Zr$_2$RuAl$_3$ (R-3m) by HSE06 → formation energy -0.70 eV/atom
InGaO3 (R32) by PBEsol → formation energy -1.74 eV/atom
Hf$_2$SnPtS$_8$ (P3m1) by r2SCAN (remark: doubtful: it includes the strain energy of another functional's geometry) → formation energy -1.15 eV/atom
Ca2Rh3As (R-3m) by HSE06 → formation energy -0.82 eV/atom
Mg3Y2La (P4/mmm) by r2SCAN → formation energy -0.12 eV/atom
K$_2$PtO$_2$ (Cmc2$_1$) by PBEsol → formation energy -1.08 eV/atom
WZn7 (Fm-3m) by HSE06 (remark: doubtful: it includes the strain energy of another functional's geometry) → formation energy 0.09 eV/atom
La3Te2S (P-3m1) by PET-OMat-S (machine-learned potential) → formation energy -1.77 eV/atom
SrLaPd2As2 (P-3m1) by SCAN (remark: doubtful: it includes the strain energy of another functional's geometry) → formation energy -1.27 eV/atom
KNbSe3 (R-3) by MACE-MPA-0 (machine-learned potential) (remark: doubtful) → formation energy -0.91 eV/atom
Rh$_2$CuAl$_4$ (P4/mmm) by PBEsol → formation energy -0.65 eV/atom
Cu$_5$ZnAl$_2$ (Cmmm) by HSE06 (remark: doubtful: it includes the strain energy of another functional's geometry) → formation energy -0.18 eV/atom
MgZnZrTiN$_4$ (P2/m) by PBEsol → formation energy -1.16 eV/atom
Rh$_3$Sn (Pm-3m) by rev-vdW-DF2 (remark: doubtful: it includes the strain energy of another functional's geometry) → formation energy -0.06 eV/atom
CaCu2SiTe4 (I-42m) by HSE06 → formation energy -0.54 eV/atom
NaAlO$_2$ (I-42d) by RPA@r2SCAN → formation energy -2.89 eV/atom [measured: NaAlO2 (Pna21): formation enthalpy -1133 kJ/mol (298 K)]
Sn$_2$Ge$_3$ (R-3m) by r2SCAN → formation energy 0.08 eV/atom
Rb2MgZn2Se4 (C2/m) by PBEsol → formation energy -1.01 eV/atom
V$_2$MoPd (P4/nmm) by PBEsol → formation energy -0.17 eV/atom
GaAl$_5$NAs$_5$ (P3m1) by HSE06 → formation energy -0.50 eV/atom
ZrCuAl$_2$ (P4/mmm) by SCAN → formation energy -0.48 eV/atom
Ta$_2$W$_3$CN$_4$ (P-6m2) by PET-OMat-S (machine-learned potential) → formation energy -0.47 eV/atom
WMoSiGe$_3$ (Amm2) by r2SCAN → formation energy -0.07 eV/atom
SrFe2Sb2 (P-3m1) by LDA → formation energy -0.13 eV/atom
SrPb2S3 (P-3m1) by SCAN+rVV10 → formation energy -1.24 eV/atom
SnSiSe$_3$ (R-3) by PBEsol → formation energy -0.28 eV/atom
MgP$_3$ (R-3m) by LDA (remark: doubtful: it includes the strain energy of another functional's geometry) → formation energy -0.15 eV/atom
Hf$_2$ZnAl$_3$ (R-3m) by HSE06 → formation energy -0.47 eV/atom
ScHfIrRh (F-43m) by mBEEF → formation energy -1.05 eV/atom
LaPdGe$_2$Si (I4mm) by MACE-MPA-0 (machine-learned potential) → formation energy -0.72 eV/atom
MgPtNiZn (I-4m2) by PET-OMat-S (machine-learned potential) → formation energy -0.49 eV/atom
BaCaPF (P4/nmm) by HSE06 → formation energy -2.22 eV/atom